Simulation summary

formula, symmetry, case, theory, remark, result
"wz-Al0.67Sc0.33N:Zn,Ti with 4.17% Zn and 4.17% Ti as percentages of all cation sites", -, "zero stress, one Al28Sc16Ti2Zn2N48 SQS supercell, coherent switching path through the planar layered-hexagonal structure", HSE06 on r²SCAN+rVV10 geometries, -, calculated energy gap (at the transition state) 2.47 eV
clean (110) surface of tungsten, -, "2,2,6,6-tetramethyl-3,5-heptanedione (enol) adsorbed, in-plane cell area 1.48 nm²", optB88-vdW//r²SCAN+rVV10, not checked against measurements, molecular adsorption energy (negative if bound) -2.64 eV
"Mg-substituted InAs (F-43m, 3.12% Mg occupancy on the In site, 5.6×10²⁰ cm⁻³)", -, "neutral dopants in a periodic supercell, lattice constants fixed at the undoped r2SCAN+rVV10 values, without SOC", r2SCAN, the same calculation in HSE06 missed its lab check, calculated change in the gap between the host-like VBM and CBM on doping 0.075 eV
"amorphous multicomponent oxide with In, Ga and Zn cations in a mole ratio of 1:1:2", -, "O atom (bonded to 2 In and 1 Ga at 1.85 to 2.20 Å), pristine structure from quench run 1", LAK on r²SCAN geometries, such values missed their lab check; a learned potential made the glass, C_Q(¹⁷O) 3.74 MHz
R3m phase of InGaZnO4 with tantalum impurities occupying 6.25% of the indium lattice sites (7.7×10²⁰ per cm³), -, "Ga/Zn layer-ordered crystal, periodic neutral dopants, pristine r2SCAN cell, no SOC", LAK on r²SCAN geometries, not checked against measurements, "ΔE_VBM (doped minus undoped, host cores aligned) 0.015 eV; Bloch spectral weight of the VB edge 99 %; proportion of the VBM wavefunction residing on Ta 0.0 %; dopant-induced CB edge shift (host-core reference) -0.009 eV; band-unfolding weight of the CBM state 99 %; projection of the CBM state onto Ta 1.1 %"
dissociative electron capture by gaseous InF(NH2) to give In(NH2) + F⁻, -, -, r²SCAN-D4//ωB97X-D3(BJ), not checked against measurements, 0 K thermochemical threshold energy 0.05 eV
gaseous HfBr2, -, -, PBE0-D3(BJ), -, Hf-Br bond length (central atom to ligand) 2.460 Å; partial charge on the central Hf from IAO population analysis 0.67 e; QTAIM atomic charge q(Hf) at the central atom 1.31 e
bixbyite In2O3, Ia-3, "Ti on In's site next to interstitial O, charge 0, spin 1/2, on the In site with 6 O at a mean 2.19 Å, about C1 symmetry, nucleus: O with 1 Ti at 2.10 Å, 3 In at 2.12 to 2.23 Å and 1 O at 2.40 Å, 2.4 Å from the atom with the most spin", r²SCAN on HSE06 geometries, this charge is never the stable one, net unpaired spin inside the atomic Voronoi polyhedron 0.037 electrons